•C≡Si3 defect near the interface of SiO2 on polar-face 4H-SiC in model 4, 0.8 Å into the 4H-SiC from interface 2, the C face, (000-1), of 4H-SiC against SiO2, total charge 0, reaction: C• + H2 → C-H + H
functional: DFT-HSE06
remark: one path at one site in one model; this method missed its lab check
energy of the transition state relative to the neutral dangling bond alone and H2 in the gas: 1.03 eV
reaction energy from separated reactants to separated products: 0.14 eV

near-interface N dangling bond back-bonded to two Ga and one Al for Si3N4 on polar Al0.25Ga0.75N faces, 1.0 Å into the Al0.25Ga0.75N from interface 2, the N face, (000-1), of Al0.25Ga0.75N against Si3N4, total charge 0, reaction: N• + H2 → N-H + H
functional: LC-ωPBE
remark: one path at one site in one model; the dangling bond's spin starts on another atom; the bonds that change differ from those named; the released atom ends up bonded, not free; an end point may not be fully relaxed; more than one step, with one saddle converged; not checked against measurements
energy of the transition state relative to the neutral dangling bond alone and H2 in the gas: 0.80 eV